Simulation summary

We ran r2SCAN+rVV10 on F-substituted AlN(0001) (4.0 N per nm² → 3 F each, F/Al_top = 3/4) (in-plane supercell area: 1.00 nm2) (remark: a rebuilt layer, which a real surface needn't reach; from a provisional projection; the polar slab has an unscreened field) and found that its mean ICOHP before surface modification of the Al–F and Al–N backbonds that stay unbroken (surface Al that binds 1 of the added F atoms) is -5.60 eV and its average ICOHP of intact back bonds to F and N after modification, for surface Al bonded to 1 added F is -5.78 eV.